r2SCAN+rVV10 run on bare NiAl(110), surface Al atom (bonded to 6 Ni and 3 Al, and to Cl of the adsorbate; 0.1 Å above the adsorbate-free surface's top heavy atom; one of 4 alike) beside intact adsorbed HfCl4, coverage 1.08 per nm² finished: shortest Al–Ni bond length = 2.48 Å, longest Al–Ni bond length = 2.63 Å, minimum Al–Al bond length = 2.87 Å, longest Al–Al bond = 3.00 Å, Al(surface)-Cl(adsorbate) bond distance = 2.60 Å